First-principles data

- diffusion of the pair of substitutional Ni and a vacancy on Al sites along the (112)[1-10] symmetric tilt grain boundary in θ-CuAl2: DFT-PBEsol (remark: not checked against measurements; the defect's lowest form includes an antisite, and might come apart) segregation energy relative to the same defect in bulk CuAl₂ (negative = favourable) -2.32 eV